Simulation summary

formula & symmetry & system & functional & remark & minimum stable charge state [e] \\
\hline
zinc-blende AlP & - & W$_\text{i}$ & hybrid DFT (HSE06) & a lower state may be missing; this method missed its lab check & 0.00 \\
alpha-quartz SiO$_2$ & P3$_2$21, #154 & As$_\text{O}$ & DD-RSH-CAM & this method missed its lab check & -1 \\
CuAu-I GaAlAs$_2$ & - & Ge$_\text{Al}$, ordered phase of the alloy & DD-RSH-CAM & a lower state may be missing; a charge may not be stable; a further charge may be stable; this method missed its lab check & -1 \\
A-La$_2$O$_3$ & - & Er$_\text{La}$ & DD-RSH-CAM & a further charge may be stable & -1 \\